## SrO in P63/mmc
GW (G₀W₀@PBE) results
theoretical lowest direct bandgap: 4.535 eV
expt.: SrO (phase not stated): smallest direct gap = 5.79 eV (2 K, at X)

## BiSbSe₃, nanosheet
HSEsol results
theoretical lowest direct bandgap: 1.259 eV

## orthorhombic Sn₃GeSi₂N₈ in Imm2, +3.38% [001]/[010] shear strain
DFT (PBE) results
theoretical lowest direct bandgap: 0.830 eV

## BiInSTe₂, nanosheet
HSE06@PBE results
theoretical lowest direct bandgap: 1.472 eV

## GeCO4 in P2
HSE06@PBE results
theoretical lowest direct bandgap: 5.944 eV

## B1 barium telluride, uniaxial strain ∥ [001]: +1.2%
PBEsol+SOC results
theoretical lowest direct bandgap: 1.597 eV

## Al3PAsSb in P3m1
MS2 results
theoretical lowest direct bandgap: 1.147 eV

## zinc oxide, at p = 5 GPa
HSE06@PBE results
theoretical lowest direct bandgap: 2.543 eV
expt.: ZnO (P63mc) at ambient pressure: band gap = 3.3 eV (298 K)

## rhombohedral PbSnP₂ in R3m
DFT (PBEsol) results
theoretical lowest direct bandgap: 0.651 eV

## cubic Ba₂YPaO₆ in Fm3̄m
hybrid DFT (HSE06) results
theoretical lowest direct bandgap: 5.597 eV

## hexagonal In₂GaAlO₆ in P6̄m2
HSEsol results
theoretical lowest direct bandgap: 3.747 eV

## tetragonal PbTiO3 in P4mm
GW (G₀W₀@PBE) results
theoretical lowest direct bandgap: 4.441 eV